DFT results

compound & symmetry & case & functional & remark & result \\
\hline
Fe2Al & I4/mcm & - & SOGGA & - & electronic density of states near the Fermi level (within about 0.2 eV) 0.769 states/eV per atom; degree of spin polarisation around EF -38.78 %; maximum local spin moment 2.162 μB \\
IrPS & P213 & +1.2% uniaxial strain along [001] & DFT (PBEsol) & without LO-TO splitting & top zone-centre optical mode 466 cm^-1 \\
MoTaAlC & P-6m2 & - & r2SCAN meta-GGA & - & room-temperature resistivity 23.9 uOhm cm \\
Lu3ScIn4 & I4/mmm & - & HSE06 hybrid DFT & - & electronic density of states near the Fermi level (within about 0.4 eV) 0.602 states/eV per atom; G_VRH 35.88 GPa; Young's modulus (Voigt–Reuss–Hill average) 90.42 GPa; frequency of the highest optical mode at Γ in the computed cell 191.6 cm^-1; mixing energy relative to ScIn and LuIn in the P4/mmm structure 9.836 meV per atom; Poisson's ratio (Voigt–Reuss–Hill average) 0.260 \\